Within DFT (PBEsol), a (110)-oriented film of Ba2MgAu (~8 Å thick, indexed on the ordered crystal's axes, outermost Au replaced by Ag) is found to have a mean NN distance of 3.411 Å, a thickness t measured between outermost atomic centres of 5.825 Å and a distance from a substituted site to the nearest host atom in the film of 3.284 Å. Within DFT (PBEsol), V2MoNi (P4/mmm, #123) is found to have a density of states within about 0.4 eV of the Fermi energy of 1.206 states/eV per atom. Within r2SCAN meta-GGA, a neutral V_P center (next to 2 Al and 2 Ga) in ordered Ga0.625Al0.375P0.25As0.75 (Pm, #6) (32-atom supercell, referenced to the pure elements) is found to have a formation energy E_f of 3.86 eV. Within r2SCAN meta-GGA, a Te_As center (site 3 of 3) in Al7N2As5 (Cm, #8) (1 out of 10) is found to have a substitutional energy of 0.86 eV. A Ni_Cu center (site 1 of 2) in Ti8MnCu3 (P4/mmm, #123) (1 out of 12) was studied in r2SCAN meta-GGA, where its substitutional energy equals -0.39 eV. The (1 0 0) facet of La4Ag3Sn (I4/mmm, #139) (5.4 Å thin film) was studied in r2SCAN meta-GGA, where its density of states within about 0.2 eV of the Fermi energy equals 1.285 states/eV per atom. Within HSE06 hybrid DFT, MgY2Te4 (C2/m, #12) is found to have a calculated minimum direct energy gap of 1.754 eV. Within HSE06 hybrid DFT, Co substituting for Fe in MnFe3Si4 (R3) (1 in 12) is found to have a density of states within about 0.4 eV of the Fermi energy of 0.270 states/eV per atom, a spin polarization near the Fermi level of -12.66 %, a total spin moment per cell of 22.87 μ_B and a largest local magnetic moment (spin contribution) of 2.710 μ_B. Ta2Cr2O11 (R-3m) was studied in r2SCAN+D3(BJ), where its heat of formation equals -2.36 eV per atom. Within DFT (PBEsol), ScIrAl2 (Cmcm, #63) is found to have a heat of formation of -0.82 eV per atom. The (1 1 0) facet of FePt4Pd (P4/mmm, #123) (3.9 Å thin film) was studied in r2SCAN meta-GGA, where its density of states within about 0.2 eV of the Fermi energy equals 1.005 states/eV per atom, its spin polarization near the Fermi level equals -37.33 % and its largest local magnetic moment (spin contribution) equals 3.610 μ_B. Within HSE06 hybrid DFT, the (1 1 0) facet of Y3ScAg2 (P4/mmm, #123) (10.1 Å thin film) is found to have a calculated VBM–CBM gap of 0.00 eV.